1. reactant complex of the gas-phase protolysis WH2Cp2 + H2O2 → WH(OOH)Cp2 + H2, singlet: ωB97X-D3(BJ) interatomic distance for the H-H bond made in the reaction 1.79 Å, MBO(H–H) for the bond made in the reaction 0.05